Calculated properties

Within r2SCAN with HSE06 band edges, Nb on Zr's site in Sr4Zr3TiO12 (space group P-1) (site 1e at 0.5 0.5 0, in the growth that favours it most) (remark: further charges may be stable) is found to have a formation energy with the Fermi level at midgap of -1.66 eV. AlGeMn (space group No. 62) was studied in r2SCAN meta-GGA, where its T_N equals 739 K, its asymptotic Curie temperature equals -46 K and its minimum magnon velocity v_min equals 53 km/s. Within HSE06 with spin–orbit coupling, MoTe2 (space group No. 187) is found to have an a-axis electrical conductivity per relaxation time σ/τ of the undoped material at 900 K of 0.013 ×10¹⁸ per Ω m s. Within r2SCAN meta-GGA, TaMn3 (space group P3m1) is found to have a formation energy relative to the convex hull of 27 meV/atom. Within r2SCAN with spin–orbit coupling, Co2FeHf4 (space group No. 166) is found to have a magnetocrystalline anisotropy constant of 0.16 MJ/m³ and a MAE of 0.040 meV per magnetic atom. 197Au Mössbauer spectroscopy of AuCuSe3 (space group No. 62) was studied in r2SCAN meta-GGA, where its quadrupole splitting ΔE_Q of Au equals 1.80 mm/s, its gold electric field gradient (V_zz) equals 15.4 ×10²¹ V/m² and its η_Q(Au) equals 0.78. Within r2SCAN+rVV10, monolayer MoSe2 on Ag(100) is found to have a ΔE_vac on adding the sheet of 0.082 eV. 197Au Mössbauer spectroscopy of Au2GaHf (space group No. 139) was studied in r2SCAN meta-GGA, where its quadrupole splitting ΔE_Q of Au equals -0.09 mm/s, its gold electric field gradient (V_zz) equals -0.81 ×10²¹ V/m² and its η_Q(Au) equals 0.00. Within r2SCAN meta-GGA, AuLaSb2 (space group No. 129) is found to have an elastic stiffness c11 of 117 GPa, an elastic stiffness c12 of 46.8 GPa, an elastic stiffness c13 of 49.7 GPa and an elastic stiffness c33 of 92.6 GPa. Within r2SCAN with spin–orbit coupling, monoclinic GeP (remark: The undoped crystal's own electrons and holes change the coefficient by 10 μV/K or more up to 10¹⁹ per cm³ at 900 K, and the second set's often at heavier doping and lower temperature too. Those values hang on the gap, and on giving electrons and holes the same relaxation time. r2SCAN usually makes a gap too narrow. HSE06 gives these bands a gap of 1.10 eV) is found to have a S (undoped, 600 K) of -1 μV/K and a S (undoped, 900 K) of -18 μV/K. IrNSr (space group No. 131) was studied in r2SCAN meta-GGA, where its iridium electric field gradient (V_zz) equals -55.8 ×10²¹ V/m² and its η_Q(Ir) equals 0.05. a Si(111)/Mg2Ge(111) junction was studied in r2SCAN+rVV10, where its W_sep equals 1.32 J/m^2 and its interface dipole barrier equals 1.73 eV. Within r2SCAN+rVV10, 193Ir Mössbauer spectroscopy of Br6IIr (space group No. 12) is found to have a quadrupole splitting ΔE_Q of Ir of 1.84 mm/s, an iridium electric field gradient (V_zz) of 10.4 ×10²¹ V/m² and a η_Q(Ir) of 0.97. Within r2SCAN meta-GGA, AuY (space group No. 62) is found to have a gold electric field gradient (V_zz) of 17.9 ×10²¹ V/m², a η_Q(Au) of 0.81, an absolute value of eQV_zz/h at the gold nucleus of 237 MHz and a highest NQR transition frequency for Au of 131 MHz. A W_Ta center in γ-Ba4O9Ta2 (space group No. 176) (in the growth that favours it most) was studied in r2SCAN with HSE06 band edges (remark: further charges may be stable), where its formation energy with the Fermi level at midgap equals -0.43 eV. Within r2SCAN with spin–orbit coupling, holes in CaIn4Ir (space group No. 51) (remark: The undoped crystal's own electrons and holes change the coefficient by 10 μV/K or more up to 10²¹ per cm³ at 300 K, up to 10²¹ at 600 K and up to 10²¹ at 900 K, and the second set's often at heavier doping and lower temperature too. Those values hang on the overlap, and on giving electrons and holes the same relaxation time. HSE06 gives these bands no gap) is found to have a Seebeck coefficient α for a doping density of 1e+18/cm³ at 600 K of 3 μV/K, a Seebeck coefficient α for a doping density of 1e+19/cm³ at 600 K of 3 μV/K, a Seebeck coefficient α for a doping density of 1e+20/cm³ at 600 K of 3 μV/K and a Seebeck coefficient α for a doping density of 1e+21/cm³ at 600 K of 0 μV/K.